Simulation summary

La3Pd3Al in #63 / DFT (r2SCAN) / real part of the dielectric function at 633 nm: -7.8 / imaginary part of the relative permittivity at 633 nm: 15
La2NiPtN in #123 / DFT (r2SCAN) / real part of the dielectric function at 633 nm: 0.64 / imaginary part of the relative permittivity at 633 nm: 16
Y8C4O3 in #12 / DFT (r2SCAN) / real part of the dielectric function at 633 nm: 3.3 / imaginary part of the relative permittivity at 633 nm: 8.6
Ba4BiP in P4/mmm / r2SCAN+rVV10 / real part of the dielectric function at 633 nm: 6.8 / imaginary part of the relative permittivity at 633 nm: 4.1
La3Rh4Sn2 in C2/m / DFT (r2SCAN) / real part of the dielectric function at 633 nm: 3.4 / imaginary part of the relative permittivity at 633 nm: 17
Sr3Zn3Al8 in Immm / DFT (r2SCAN) / real part of the dielectric function at 633 nm: -6.0 / imaginary part of the relative permittivity at 633 nm: 29
AgTi4S8 in #216 / DFT (r2SCAN) / real part of the dielectric function at 633 nm: 6.0 / imaginary part of the relative permittivity at 633 nm: 11
Nb3Ga2 in #127 / DFT (r2SCAN) / real part of the dielectric function at 633 nm: 4.6 / imaginary part of the relative permittivity at 633 nm: 20
AuTeSe4 in #12 / r2SCAN+rVV10 / real part of the dielectric function at 633 nm: 11 / imaginary part of the relative permittivity at 633 nm: 17
Ta2AuZn in #99 / DFT (r2SCAN) / real part of the dielectric function at 633 nm: -5.2 / imaginary part of the relative permittivity at 633 nm: 24
Ba2RuPtP in #129 / r2SCAN+rVV10 / real part of the dielectric function at 633 nm: 6.7 / imaginary part of the relative permittivity at 633 nm: 7.7
Sr2Au4Ge3Sb in #115 / DFT (r2SCAN) / real part of the dielectric function at 633 nm: -2.9 / imaginary part of the relative permittivity at 633 nm: 11
La4Ni3Al16 in #123 / DFT (r2SCAN) / real part of the dielectric function at 633 nm: 4.8 / imaginary part of the relative permittivity at 633 nm: 29
YScRuPt in P4mm / DFT (r2SCAN) / real part of the dielectric function at 633 nm: -6.3 / imaginary part of the relative permittivity at 633 nm: 15
UFe8Al4 in #139 / DFT (r2SCAN) / real part of the dielectric function at 633 nm: -7.9 / imaginary part of the relative permittivity at 633 nm: 22
Sr10Bi4O3 in #139 / r2SCAN+rVV10 / real part of the dielectric function at 633 nm: 5.3 / imaginary part of the relative permittivity at 633 nm: 0.41
Ti4O in Pmmm / DFT (r2SCAN) / real part of the dielectric function at 633 nm: 2.6 / imaginary part of the relative permittivity at 633 nm: 28
Sc4SiC2Sb in P-6m2 / DFT (r2SCAN) / real part of the dielectric function at 633 nm: -1.4 / imaginary part of the relative permittivity at 633 nm: 16
ordered LiMg0.5Zn0.5PdGa in #115 / DFT (r2SCAN) / real part of the dielectric function at 633 nm: -11 / imaginary part of the relative permittivity at 633 nm: 3.8
HfNiZnAl in #216 / DFT (r2SCAN) / real part of the dielectric function at 633 nm: 1.0 / imaginary part of the relative permittivity at 633 nm: 16
ScHf5N6 in #12 / DFT (r2SCAN) / real part of the dielectric function at 633 nm: -14 / imaginary part of the relative permittivity at 633 nm: 1.3
Fe2Co in #164 / DFT (r2SCAN) / real part of the dielectric function at 633 nm: -0.59 / imaginary part of the relative permittivity at 633 nm: 21
TeSe in #225 / r2SCAN+rVV10 / real part of the dielectric function at 633 nm: -36 / imaginary part of the relative permittivity at 633 nm: 2.8
LaYRhGa in #38 / DFT (r2SCAN) / real part of the dielectric function at 633 nm: 0.14 / imaginary part of the relative permittivity at 633 nm: 18
SrCa2Ga6 in #191 / DFT (r2SCAN) / real part of the dielectric function at 633 nm: 0.48 / imaginary part of the relative permittivity at 633 nm: 22
Zr4SnC2Te in #187 / DFT (r2SCAN) / real part of the dielectric function at 633 nm: 2.8 / imaginary part of the relative permittivity at 633 nm: 13
Y5In3 in #193 / DFT (r2SCAN) / real part of the dielectric function at 633 nm: -4.7 / imaginary part of the relative permittivity at 633 nm: 18
MgPd6In5 in #65 / DFT (r2SCAN) / real part of the dielectric function at 633 nm: -5.7 / imaginary part of the relative permittivity at 633 nm: 3.4
Mg3RhCu2 in #164 / DFT (r2SCAN) / real part of the dielectric function at 633 nm: -5.9 / imaginary part of the relative permittivity at 633 nm: 13
Sc2Se in P-3m1 / DFT (r2SCAN) / real part of the dielectric function at 633 nm: 3.1 / imaginary part of the relative permittivity at 633 nm: 11
SmNiZn in #189 / DFT (r2SCAN) / real part of the dielectric function at 633 nm: -3.0 / imaginary part of the relative permittivity at 633 nm: 19
SrPt2InSn in #129 / DFT (r2SCAN) / real part of the dielectric function at 633 nm: -6.1 / imaginary part of the relative permittivity at 633 nm: 9.6